{"compound": "single interstitial Ni atom in a-Al3O3N", "system": "charge +3, mean over cells' lowest sites", "method": "r2SCAN", "remark": "a learned potential made the glass", "Bader charge of Ni [e]": 1.23, "total magnetisation [μB]": 2}
{"compound": "single interstitial Ni atom in a-GeSe", "system": "charge -1, mean over cells' lowest sites", "method": "r2SCAN", "remark": "a learned potential made the glass", "Bader charge of Ni [e]": 0.11, "total magnetisation [μB]": 1}
{"compound": "single interstitial Ni atom in a-HfAl2O5", "system": "charge +2, mean over cells' lowest sites", "method": "r2SCAN", "remark": "a learned potential made the glass", "Bader charge of Ni [e]": 1.24, "total magnetisation [μB]": 2}
{"compound": "cubic gold", "space_group": "Fm-3m", "system": "decohesion at a (111) layer of nickel atoms substituting for gold, 3.39 Ni per nm² or 1 per 4 primitive cells of the plane, neutral cell, cut between atomic planes 2.38 Å apart, with Ni on the relaxed surface after cleaving", "method": "r2SCAN", "Bader charge on Ni [e]": 0.45, "nearest Ni–Au separation [Å]": 2.71, "Ni height above the topmost host atom [Å]": -0.22, "Ni magnetic moment [μB]": 0.99}
{"compound": "hexagonal molybdenum monophosphide", "space_group": "P-6m2", "system": "nickel hopping between interstitial positions", "method": "r2SCAN", "Bader charge of Ni in the lowest-energy configuration [e]": -0.48, "Ni magnetic moment in the lowest-energy configuration [μB]": 0, "defect relaxation volume in the ground state [Å3]": 11.7, "shortest Ni–P interatomic distance in the most stable configuration [Å]": 2.04, "shortest Ni–Mo interatomic distance in the most stable configuration [Å]": 2.54}
{"compound": "single interstitial Ni atom in a-Ta3N5", "system": "charge +2, mean over cells", "method": "r2SCAN", "remark": "a learned potential made the glass", "Bader charge on the nickel (Ni) atom at the migration transition state [e]": 0.76, "M_tot (migration transition state) [μB]": 1, "nearest-neighbour distance of Ni at the migration saddle point [Å]": 1.83, "transition-state strain energy of the glass matrix for migration [eV]": 2.12}
{"compound": "nickel interstitial in amorphous SiBCN with 8% hydrogen", "system": "charge 0, mean over cells' lowest sites", "method": "r2SCAN", "remark": "the glass is a bond-switching model; the guest binds to a flaw of the glass in some cells", "Bader charge of Ni [e]": 0.22, "total magnetisation [μB]": 0.0}
{"compound": "an extra Ni atom in amorphous TiSi2O6", "system": "charge 0, mean over cells' lowest sites", "method": "r2SCAN", "remark": "a learned potential made the glass; an electronic state is unsure", "Bader charge of Ni [e]": 0.37, "total magnetisation [μB]": 0.0}
{"compound": "single interstitial Ni atom in a-Si4O5N2", "system": "charge 0, mean over cells", "method": "r2SCAN", "remark": "a learned potential made the glass", "atoms-in-molecules charge of Ni in the pre-migration state [e]": 0.13, "M_tot (initial state of migration) [μB]": 0.0, "nearest-neighbor distance of Ni in the initial state of migration [Å]": 1.84, "E_strain of the glass (initial state of migration) [eV]": 2.10}
{"compound": "interstitial Ni atom in amorphous hydrogenated silicon carbonitride, a-SiCN:H, containing 39 at.% H", "system": "charge 0, mean over cells", "method": "r2SCAN", "remark": "the glass is a bond-switching model", "atoms-in-molecules charge of Ni in the pre-migration state [e]": -0.22}
{"compound": "an extra Ni atom in amorphous La2Si2O7", "system": "charge +3, mean over cells' lowest sites", "method": "r2SCAN", "remark": "a learned potential made the glass", "Bader charge of Ni [e]": 1.38, "total magnetisation [μB]": 1}
{"compound": "NbSi2", "space_group": "P6222", "system": "Ni migration by the vacancy mechanism, on Si's site, paired with a vacancy of Si", "method": "r2SCAN", "Bader charge of Ni in the lowest-energy configuration [e]": -0.30, "Ni magnetic moment in the lowest-energy configuration [μB]": 0, "defect relaxation volume in the ground state [Å3]": -2.5, "shortest Ni–Si interatomic distance in the most stable configuration [Å]": 2.48, "shortest Ni–Nb interatomic distance in the most stable configuration [Å]": 2.55}
{"compound": "orthorhombic titanium disilicide", "space_group": "Cmcm", "system": "nickel substituting for silicon, the lowest of the inequivalent sites", "method": "r2SCAN", "Bader charge on Ni [e]": -0.54, "Ni magnetic moment [μB]": 0, "relaxation volume [Å3]": -4.1, "nearest Ni–Si separation [Å]": 2.38, "nearest Ni–Ti separation [Å]": 2.69}
{"compound": "bare NiSi (010) substrate (Pnma axes, b < a, c)", "system": "surface Ni atom (bonded to H and 4 Si, and to B of the adsorbate; 0.2 Å above the adsorbate-free surface's top heavy atom) beside intact adsorbed BH3, coverage 0.89 per nm²", "method": "r2SCAN on r2SCAN+rVV10 geometries", "remark": "the thin slab distorts; the surface is metastable, as it has a lower form", "ground-state Bader charge of Ni [e]": -0.34, "Bader charge on core-ionised Ni, counting the hole's positive charge [e]": 0.02}